{"formula": "Al₅Sb₃Te₃", "sg": "P222₁, orthorhombic", "xc": "r2SCAN+rVV10", "mass per unit volume [g/cm³]": 4.39, "energy above the lowest-energy combination of other phases [meV per atom]": 10, "atomization energy per atom [eV atom⁻¹]": 3.51}
{"formula": "TlVCl₃", "sg": "P6₃/mmc, hexagonal", "xc": "r2SCAN+rVV10", "mass per unit volume [g/cm³]": 5.00, "energy above the lowest-energy combination of other phases [meV per atom]": -26, "atomization energy per atom [eV atom⁻¹]": 3.82}
{"formula": "Hg₁₅Cd₁₆NiO₁₆Se₁₆", "sg": "P1, triclinic", "xc": "r²SCAN", "shear modulus G [GPa]": 14, "Young's modulus (Y) [GPa]": 40}
{"formula": "LaGeBi(021) surface", "sg": "Cmcm, orthorhombic", "xc": "r²SCAN", "E_vac − EF [eV]": 4.20}
{"formula": "Pd₂Pt", "sg": "P3̄m1, trigonal", "xc": "r²SCAN", "maximum local magnetic moment [Bohr magnetons]": 0.43, "magnetization [T]": 0.31, "magnitude of the spin polarization at the Fermi level [%]": 47, "energy of the lowest non-ferromagnetic order relative to the ferromagnetic state [meV per magnetic atom]": 5}
{"formula": "Cd₂TeS", "sg": "Pna2₁, orthorhombic", "xc": "r2SCAN+rVV10", "bulk modulus K [GPa]": 52}
{"formula": "KBaRhH₆", "sg": "F4̄3m, cubic", "xc": "r²SCAN", "bulk modulus K [GPa]": 32}
{"formula": "TiP₂", "sg": "Pnma, orthorhombic", "xc": "r²SCAN", "heat of formation [eV atom⁻¹]": -0.88}